Simulation summary

Compound; Case; Functional; d_min(Zn-Zn) in the cluster [Å]; min. distance to a surface silver atom [Å]; Overall charge state of the cluster from Bader charge analysis [e]; Total Hirshfeld spin moment of the cluster [Bohr magnetons]; Metal–support adhesion energy of the whole cluster, with the free cluster held in its adsorbed shape (positive if bound) [eV]
a 3-atom Zn cluster on Ag(111); lowest flat-lying form; r2SCAN+rVV10; 2.60; 2.66; 0.40; 0.0; 3.40